PET-OMat corrected by r2SCAN+U, by classical dynamics run on rhombohedral perovskite LaCuO₃ finished: activation energy for O diffusion with 2% O vacancies from MD with a DFT-corrected potential = 0.82 eV, log₁₀ of the oxygen self-diffusion coefficient (or its upper limit) from molecular dynamics with a DFT-corrected interatomic potential at 1200 K with 2% of O sites vacant = -6.79 cm²/s, log₁₀ σ_O (ionic, 1200 K, 2% of O sites vacant, value or upper limit) = -1.19 log₁₀ of S/cm